{"formula": "w-AlN", "case": "B-on-Al substitution neighboring interstitial H (B_Al–Hᵢ), charge 0, spin 1/2, about Cs symmetry, nucleus: N with 1 B at 1.60 Å and 3 Al at 1.92 to 1.93 Å, 1.6 Å from the atom with the most spin, mean of 2 alike", "xc": "HSE06", "remark": "this charge is never the stable one", "¹⁴N isotropic hyperfine coupling constant [MHz]": 8.73, "nitrogen-14 anisotropic hyperfine parameter (A∥ − a)/2 [MHz]": 2.45, "¹⁴N quadrupole coupling constant e²qQ/h [MHz]": 1.53, "asymmetry parameter of the electric-field-gradient (EFG) tensor": 0.15, "local spin population from Voronoi analysis [electrons]": 0.048, "spin-up minus spin-down s occupation in the atom's PAW sphere [electrons]": 0.003}
{"formula": "hexagonal BN", "case": "Be-on-B substitution neighboring a C-on-N substitution (Be_B–C_N), at the measured lattice, charge +1, spin 1/2, about Cs symmetry, nucleus: N with 3 B at 1.44 to 1.45 Å, 2.49 Å from the atom with the most spin, mean of 2 alike", "xc": "DD-PBE0 on HSE06 geometries", "¹⁴N isotropic hyperfine coupling constant [MHz]": 4.06, "nitrogen-14 anisotropic hyperfine parameter (A∥ − a)/2 [MHz]": 2.04, "¹⁴N quadrupole coupling constant e²qQ/h [MHz]": 0.25, "local spin population from Voronoi analysis [electrons]": 0.037}
{"formula": "wurtzite GaN", "sg": "P63mc", "case": "Ge on Ga's site next to interstitial F, charge +1, spin 1/2, about C1 symmetry, nucleus: N with 3 Ga at 1.89 to 1.95 Å and 1 F at 2.15 Å, with the most spin", "xc": "HSE06", "remark": "this charge is never the stable one", "¹⁴N isotropic hyperfine coupling constant [MHz]": 32.0, "nitrogen-14 anisotropic hyperfine parameter (A∥ − a)/2 [MHz]": 39.1, "¹⁴N quadrupole coupling constant e²qQ/h [MHz]": 4.05, "asymmetry parameter of the electric-field-gradient (EFG) tensor": 0.04, "local spin population from Voronoi analysis [electrons]": 0.808, "spin-up minus spin-down s occupation in the atom's PAW sphere [electrons]": 0.022}
{"formula": "beta-Si3N4", "sg": "P63/m", "case": "interstitial Ag, charge -2, spin 1/2, about Cs symmetry, nucleus: N with 3 Si at 1.69 to 1.83 Å, 1.83 Å from the atom with the most spin, mean of 2 alike", "xc": "HSE06", "remark": "this charge is never the stable one", "¹⁴N isotropic hyperfine coupling constant [MHz]": 8.94, "nitrogen-14 anisotropic hyperfine parameter (A∥ − a)/2 [MHz]": 1.24, "¹⁴N quadrupole coupling constant e²qQ/h [MHz]": -1.99, "asymmetry parameter of the electric-field-gradient (EFG) tensor": 0.20, "local spin population from Voronoi analysis [electrons]": 0.030, "spin-up minus spin-down s occupation in the atom's PAW sphere [electrons]": 0.003}